r2SCAN+rVV10 shifted to the HSE06 gap predicts that Fr₂O₂ in Immm has a long-wavelength refractive index of 1.81, a high-frequency dielectric constant ε∞ of 3.28, a 589 nm refractive index of 1.85, an optical anisotropy Δn in the long-wavelength limit of 0.069, a 589 nm birefringence of 0.070 and a photon energy at which the direct absorption coefficient reaches 1 μm⁻¹ of 3.38 eV.